Calculated properties

r2SCAN+rVV10 gives one CO molecule in Si44N62H26 supercell representing amorphous SiN:H with 20 at% H (saddle point at a single cell's diffusion bottleneck, whose center is 1.47 Å from the closest atom of the guest-free glass, closest contact d(C–H) = 1.99 Å) (remark: the glass is a bond-switching model; for the intact gas, which may also react with the glass; what the saddle joins is unconfirmed) a harmonic wavenumber ν̃ of the highest-frequency guest mode in a rigid glass matrix of 2000 cm-1, a harmonic wavenumber ν̃ of the 2nd highest guest mode in a rigid glass matrix of 420 cm-1, a guest harm. vib. freq. (3rd highest, glass fixed) of 350 cm-1, a 4th highest harmonic frequency from the guest-only partial Hessian of 290 cm-1 and a 5th highest harmonic frequency from the guest-only partial Hessian of 250 cm-1.
r²SCAN gives Ti:Hf0.5Zr0.5O2 in the antipolar Pbca phase, 37.5 cation% Ti (0 GPa, Ti12Hf10Zr10O64 quasirandom supercell, single configuration) (remark: not checked against measurements) a minimum pseudocubic lattice parameter of 4.899 Å, an intermediate pseudocubic lattice constant of 4.984 Å and a long-axis lattice parameter of the pseudocubic cell of 5.148 Å.
r²SCAN predicts that an In atom (neighbours O at 2.03, 2.07, 2.08 and 2.12 Å; nearest metal In at 3.25 Å; 2.13 Å from the defect) at an O vacancy (charge +1; the missing O was bonded to 3 In and 1 Ga; nearest metals In at 1.9 Å, In at 2.1 Å, Ga at 2.4 Å, In at 2.6 Å and In at 3.8 Å) in amorphous oxide of In and Ga in the atomic ratio 1:1 (remark: not checked against measurements; a learned potential made the glass; this method's Ga and In couplings were 30 to 70% too small in two measured radicals; the isotropic part lacks core polarization; this form is never the stable one in HSE06) has a ¹¹⁵In isotropic hyperfine coupling constant of 365 MHz, a smallest-magnitude principal value of the ¹¹⁵In hyperfine tensor of 343 MHz, an intermediate-magnitude principal value of the ¹¹⁵In hyperfine tensor of 349 MHz and a ¹¹⁵In hyperfine interaction along the principal axis of strongest coupling of 403 MHz.
r2SCAN ΔSCF on r2SCAN+rVV10 geometries gives an N atom (in C9H17N2Zr; bonded to 2 C and Zr; accepting an H bond from N; one of 2 alike) of the adsorbed product of the step N-H* + ZrCp(NMe2)3 → N-Zr(C5H5)(NMe2)2* + HNMe2 on NH2/NH-terminated β-Si3N4(0001) with 6.0 NH2 nm⁻² and 6.0 NH nm⁻² (adsorbed at an areal density of 0.67/nm²) (remark: its lab check passed, but had no case like this; the product may have lower forms) a N 1s binding energy (referenced to the vacuum level of the adsorbate-free surface, calibrated to one measured line) of 401.86 eV, a ΔE_B(N 1s) relative to the substrate line of 1.44 eV, a N 1s CLS in the initial-state approximation, relative to the substrate peak of 1.22 eV and a screening component of the substrate-referenced nitrogen 1s binding-energy shift of 0.22 eV.
RPBE//rev-vdW-DF2 predicts that the dissociation of adsorbed Ti(NH)Br into adsorbed Ti(NH) and Br on the N/Ti-terminated TiN(100) surface (remark: this method puts whole depositions too far uphill) has a surface reaction energy ΔE, each adsorbate in its own cell of 1.36 eV.
harmonic transition-state theory on optB88-vdW//rev-vdW-DF2 predicts that the surface reaction SiHI2* → SiI2* + H* on the Ni-terminated δ-Ni2Si(100) surface (axes b < a < c) (remark: the same calculation in rev-vdW-DF2 missed its lab check on barriers) has a log10 k_f(200 °C) in s⁻¹ of 9.8, a log10 k_f(300 °C) in s⁻¹ of 10.4 and a log10 k_f(400 °C) in s⁻¹ of 10.9.
PBEsol predicts that the Σ77 (8-23)[11-2] symmetric tilt grain boundary in fcc Cu (remark: not checked against measurements) has an interfacial work of separation of 3.11 J/m^2.
harmonic transition-state theory on optB88-vdW//rev-vdW-DF2 predicts that CH3C(C)C(CH2)CH2* dissociation to CH2CCH2* + CH3CC* on RuAl(100)-Al (remark: the same calculation in rev-vdW-DF2 missed its lab check on barriers) has a log10 k_f(200 °C) in s⁻¹ of -2.3, a log10 k_f(300 °C) in s⁻¹ of 0.5, a log10 k_f(400 °C) in s⁻¹ of 2.5 and a log₁₀(k_−1/s⁻¹), reverse step, per site with θ = 1 for each reacting adsorbate, T = 300 °C of 2.6.
HSE06 gives the point defect C_i in α-Al2O3 (total spin moment of 1 μB in the +1 charge state and 0 μB in the 0 charge state, with a metastable structure in the 0 charge state) (remark: one charge is never the lowest (negative U); one vibration describes it poorly; such values missed their lab check) a Huang–Rhys factor for lattice relaxation after the charge-state change 0 → +1, evaluated in charge state +1 of 24, a ħω_eff, charge state q = +1, along the +1/0 configuration coordinate of 88 meV, a Huang–Rhys factor for lattice relaxation after the charge-state change +1 → 0, evaluated in charge state 0 of 44, a ħω_eff, charge state q = 0, along the +1/0 configuration coordinate of 64 meV, an emission bandwidth at 0 K for electron capture by a center of charge +1 of 0.53 eV and an emission linewidth at 0 K for hole capture by the 0 charge state of 0.56 eV.
PBEsol predicts that the band of the symmetric C-H stretch of CH3 bonded to N (6 modes per cell) at the reacting site after the step Si-H* + Hf(NMe2)4 → Si-Hf(NMe2)3* + HNMe2 on H-passivated Si0.5Ge0.5(100)-2×1 surface with one H atom per dimer atom (A_cell = 1.2 nm²) (remark: not checked against measurements; one random arrangement of the alloy; the product may have lower forms) has an absolute IR intensity A per cell (E-field perpendicular to the surface) of 57 km/mol.
r2SCAN+rVV10 gives polar orthorhombic (Pca21) ZrO2 with Zn on 3.12% of the cation sites and compensating vacancies on 1.56% of the O sites (0 GPa, one Zr31ZnO63 quasirandom supercell, spatially uniform +P to −P switching, cross-plane oxygen motion through Pbcm) (remark: this method missed its lab check; real films switch at far lower fields) an ideal coercive field from the steepest point of the switching energy profile, forward of 13.4 MV/cm and an intrinsic coercive field from the maximum slope of the switching path, backward of 13.4 MV/cm.
r2SCAN+rVV10 predicts that one K adatom on unsupported graphene with a double vacancy whose 4 dangling bonds are each capped by one H (adsorbed state, relaxed) (remark: the spin state depends on the k-mesh) has a Hirshfeld magnetic moment of K of 0.01 μ_B and a total magnetization of 0.91 μ_B.
scalar-relativistic r2SCAN gives an isolated pair of neutral Zn and Tc atoms (lowest electronic state found, the interaction energy over the bare nuclei's repulsion) (remark: not checked against measurements; r2SCAN's free Tc atom has a configuration that isn't the lowest in CCSD(T)) a Coulomb screening function at an internuclear distance of 1.6 Å of 0.000801, a Coulomb screening function at an internuclear distance of 1.8 Å of 0.000328, a Coulomb screening function at an internuclear distance of 2 Å of 0.000108, a Coulomb screening function at an internuclear distance of 2.2 Å of -1.84e-05 and a Coulomb screening function at an internuclear distance of 2.4 Å of -7.58e-05.
rev-vdW-DF2 gives Ru(CH2CHCH2)(CH2CHCH)* → Ru(CH2CHCH2)* + CH2CHCH* on Ru(0001) (remark: this method puts whole depositions too far uphill) a surface reaction energy ΔE, each adsorbate in its own cell of 0.11 eV.
r2SCAN with HSE06 band edges gives the point defect Er_La in hexagonal La2O3 (remark: the carriers may be the host's own; a charge may not be stable) a highest thermodynamically stable charge state of 2 e.
RPBE//rev-vdW-DF2 gives the net process consuming one MoCl5(g) and 5/2 Al(CH3)3(g) and releasing 5/2 Al(CH3)2Cl(g) and 5/2 CH3Cl(g) per atom of solid Mo deposited (remark: this method missed its lab check, putting depositions too far uphill) an electronic reaction energy ΔE_r of -1.81 eV, a reaction free energy at 200 °C with each gas at 1 bar of -2.56 eV, a reaction free energy at 300 °C with each gas at 1 bar of -2.73 eV and a reaction free energy at 400 °C with each gas at 1 bar of -2.89 eV.
r2SCAN on r2SCAN+rVV10 geometries gives the reaction Si-O + H2 → Si-H + H-O of one molecule with one Si-O bond in fluorosilicate glass (SiOF) with 7% F (modelled as Si36F8O68) (at one 1.62 Å bond picked as typical, with the attacked Si bonded to 4 O, and the leaving O to 2 Si at an angle of 142° to the bond) (remark: barely checked against measurements; the glass is a bond-switching model; probably about 0.2 eV too low, to judge by coupled cluster on molecules) a transition state energy E_TS (referenced to the free gas and pristine glass) of 2.70 eV and an activation energy relative to the molecule's lowest-energy state next to the bond of 2.75 eV.
r2SCAN+rVV10 on r2SCAN geometries gives Ru_i in amorphous Ta3N5 (total charge +2, E_F halfway between the band edges, sample mean over cells with the metal at each cell's lowest-energy site) (remark: not checked against measurements; a learned potential made the glass; the glass settled further in some cells) an E_sol (ref. bulk Ru) of -0.61 eV and a solution energy relative to a free Ru atom of -7.28 eV.
rev-vdW-DF2 predicts that AlH3(N(CH3)3) adsorbed on Ni(111) (remark: this method missed its lab check) has a ΔE_ads (negative for stable adsorption) of -2.93 eV and an energy of formation from Al(s), CH4(g), NH3(g) and H2(g) of -0.33 eV.
r2SCAN-D4//ωB97X-D3(BJ) predicts that the gas-phase dissociation Mo(NtBu)(NMe2)2 → Mo(NMe2)2 + NtBu (remark: not checked against measurements; a ground state's spin is unsure) has a bond dissociation energy at 0 K of 4.44 eV.
transition-state theory on rev-vdW-DF2//r2SCAN+rVV10 predicts that the reaction O-H* + Hf(NMe2)4 → O-Hf(NMe2)3* + HNMe2 (Hf(NMe2)4 = tetrakis(dimethylamido)hafnium) at a full inhibitor layer of butanal (bound by butanal + H* → C4H9O*; 3.0 per nm²) on hydroxylated m-ZrO2(-111) with 4.5 × 10¹⁴ bridging OH/cm² (at a gas pressure of 10 Pa, in a 1.33 nm² simulation cell) (remark: not checked against measurements; an unconfirmed saddle; with estimated vibrations) has a log10 of the rate constant from the adsorbed state in s⁻¹ at 250 °C of -3.9.
rev-vdW-DF2 gives a bilayer of GaSe-type In2SSe (Se-In-In-S from the bottom) on InSe in AbbA AccA stacking (sites lettered from the bottom, anions in capitals, strained to a common lattice) (remark: not checked against measurements) an electrostatic potential of the top vacuum region relative to the bottom one of -233.1 mV.
HISS + transition-state theory with a kT/h prefactor gives an As dangling bond (backed by one Al, one Ga and one In) near the interface of Al2O3 on As-terminated In0.5Ga0.5As(001) (1.0 Å into the In0.5Ga0.5As from interface 2, the lower As-terminated (001) face of In0.5Ga0.5As against Al2O3, total charge 0, reaction: As• + H2 → As-H + H) (remark: one path at one site in one model; the dangling bond's spin starts on another atom; the released atom ends up bonded, not free; not checked against measurements) a base-10 logarithm of the zero-point-corrected forward rate in s⁻¹ at 125 °C of 1.7, a base-10 logarithm of the zero-point-corrected forward rate in s⁻¹ at 400 °C of 6.5, a zero-point-corrected log10 of the reverse reaction rate in s⁻¹ at 125 °C of 10.6 and a zero-point-corrected log10 of the reverse reaction rate in s⁻¹ at 400 °C of 11.8.
r2SCAN-D4//ωB97X-D3(BJ) predicts that the gas-phase dissociative ionization e⁻ + Al(vinyl)Cl → Al(vinyl) + Cl⁺ + 2 e⁻ (remark: not checked against measurements) has a thermochemical reaction threshold ΔE(0 K) of 16.93 eV.